Computed values

Compound	Space group	System	experiment	Theory	Remark	Top optical phonon [cm⁻¹]
K2TaNbO6	P4/mmm	[001] axis strained uniaxially by +2.4%	-	PET-OMat-S (machine-learned potential)	without LO-TO splitting	699
trigonal selenium	P3221	(0001) plane strained biaxially by -3.6%, remaining dimensions unchanged	unstrained Se (trigonal selenium, P3121): highest zone-centre phonon 237 cm⁻¹ (single crystal, A1, Raman)	optB88-vdW	without LO-TO splitting	195